DFT results

DFT (r2SCAN) run on Ba3CaTe4 in P2/c, neutral Ar interstitial (Ar_i), 32-atom cell, from the pure elements finished: formation energy = 2.06 eV
DFT (r2SCAN) run on (010) ScBi3Se6 surface in P2_1/m, 6.0 Å film finished: electron affinity = 4.23 eV
DFT (r2SCAN) run on SrCaY4O8 in Amm2 finished: formation energy = -3.66 eV per atom
hybrid DFT (HSE06) run on CaWO4 in I41/a, Te substituting for Ca, 1 in 8 finished: lattice constant a = 5.300 Å, lattice constant c = 11.51 Å, mean distance from the doped site to its 8 nearest neighbours = 2.595 Å, change in volume per atom = 2.199 %
PET-OMAD-S (machine-learned potential) run on Sr3SeTe2 in P-3m1 finished: volume = 33.8 Å³ per atom
vdW-DF3-opt2 run on In3GaAs3Sb in Amm2, neutral Ga-on-In antisite (next to 4 As), 32-atom cell finished: calculated gap between filled and empty levels = 0.000 eV
SevenNet-l3i5 (machine-learned potential) run on AlGa3Sb4O16 in C2 finished: volume = 10.9 Å³ per atom
DFT (PBEsol) run on Ca2Cu3, slab model of the (10-10) surface, about 11 Å thick (remark: doubtful) finished: density of states within about 0.2 eV of the Fermi level = 0.625 states/eV per atom
r2SCAN-L run on Ru4Ir in R-3m, neutral N interstitial, 35-atom cell finished: density of states within about 0.4 eV of the Fermi level = 0.961 states/eV per atom
SevenNet-0 (machine-learned potential) run on (11-20) NaCrSe2 surface in R3m, 7.4 Å film finished: surface energy = 0.52 J/m²
DFT (r2SCAN) run on (110) Pd3Te2 surface in Cmcm, 7.4 Å film finished: mean distance to the nearest neighbour = 2.615 Å, distance between the film's outermost nuclei = 6.114 Å, shortest distance between two atoms = 2.562 Å
DFT (r2SCAN) run on (010) La2Mn2CGe2 surface in C2/m, 10.2 Å film finished: density of states within about 0.2 eV of the Fermi level = 0.601 states/eV per atom, spin polarisation near the Fermi level = 0.20 %, largest spin moment on one atom = 3.273 μB
DFT (r2SCAN) run on Ba3Ti2MnO9 in P-3m1, neutral Ti vacancy, 30-atom cell finished: mean outward shift of the defect site's first shell of neighbours = 0.224 Å, largest shift of a host atom = 0.283 Å
SevenNet-0 (machine-learned potential) run on (11-20) Zr2TaC2N surface in P3m1, 6.5 Å film finished: surface energy = 2.41 J/m²
DFT (PBEsol) run on GdPdAl in P-62m, (10-10) surface, 6.2 Å film finished: magnetic moment = 2.35 μB per atom
DFT (r2SCAN) run on InGa5As4Sb2 in P3m1, Zn-on-Ga substitution (Zn_Ga) (site 5 of 5), 1 in 15 finished: calculated gap between filled and empty levels = 0.000 eV